MnPtO₃ (manganese platinum oxide) (R3c, No. 161); r2SCAN+U with spin-orbit coupling; canting angle: 0.45 deg; net canted moment per magnetic ion: 0.048 μ_B
Fe₂O(O₂)₂ (Imm2, No. 44); r2SCAN+U with spin-orbit coupling; canting angle: 0.15 deg; net canted moment per magnetic ion: 0.014 μ_B